* HfPd4Zn5(101) (space group P4/mmm), 6.0 Å thick film: r²SCAN vacuum work function 4.3 eV